Compound, Space group, Theory, Result
La4GdSe5, #166, r2SCAN+rVV10, number of 4p electrons per selenium atom in filled states 4.4; occupied Se 4p band center relative to the Fermi level -4.55 eV
LiNb3Rh4Bi4, #121, r2SCAN, number of 6p electrons per bismuth atom in filled states 3.5; centre of gravity of the occupied Bi 6p states with respect to the top of the valence band -3.18 eV
MnFe2SnC, #12, r2SCAN, number of 3d electrons per manganese atom in filled states 5.7; occupied Mn 3d band center relative to the Fermi level -2.86 eV; number of 3d electrons per iron atom in filled states 6.7; occupied Fe 3d band center relative to the Fermi level -2.91 eV; number of 5s electrons per tin atom in filled states 1.5; occupied Sn 5s band center relative to the Fermi level -8.75 eV
Zn4GaSn, #216, r2SCAN, number of 3d electrons per zinc atom in filled states 10; occupied Zn 3d band center relative to the Fermi level -8.01 eV; number of 4s electrons per gallium atom in filled states 1.7; occupied Ga 4s band center relative to the Fermi level -5.36 eV; number of 4p electrons per gallium atom in filled states 2.5; occupied Ga 4p band center relative to the Fermi level -3.94 eV
PdAu6Al2, #12, r2SCAN, number of 4d electrons per palladium atom in filled states 9.4; occupied Pd 4d band center relative to the Fermi level -3.40 eV; number of 5d electrons per gold atom in filled states 9.7; occupied Au 5d band center relative to the Fermi level -4.87 eV; number of 3p electrons per aluminum atom in filled states 2.3; occupied Al 3p band center relative to the Fermi level -4.73 eV
Mo4Cr2Al3C3, C2/c, r2SCAN, number of 4d electrons per molybdenum atom in filled states 5.2; occupied Mo 4d band center relative to the Fermi level -3.55 eV; number of 3d electrons per chromium atom in filled states 5.1; occupied Cr 3d band center relative to the Fermi level -2.42 eV; number of 3p electrons per aluminum atom in filled states 2.2; occupied Al 3p band center relative to the Fermi level -3.69 eV
Ni6PtCu2, #12, r2SCAN, number of 3d electrons per nickel atom in filled states 8.8; occupied Ni 3d band center relative to the Fermi level -2.08 eV; number of 5d electrons per platinum atom in filled states 9.1; occupied Pt 5d band center relative to the Fermi level -3.92 eV; number of 3d electrons per copper atom in filled states 9.7; occupied Cu 3d band center relative to the Fermi level -2.99 eV
CaGeSi, #12, r2SCAN, number of 4s electrons per germanium atom in filled states 1.5; occupied Ge 4s band center relative to the Fermi level -9.08 eV; number of 4p electrons per germanium atom in filled states 3.2; occupied Ge 4p band center relative to the Fermi level -3.35 eV; number of 3p electrons per silicon atom in filled states 3.1; occupied Si 3p band center relative to the Fermi level -3.42 eV